Formula & Symmetry & Method & Formation energy per atom [eV atom⁻¹] \\
\hline
monoclinic In$_3$AlGa$_2$P$_6$ & C2/m, no. 12 & PET-OMAD-S (machine-learned potential) & -0.08 \\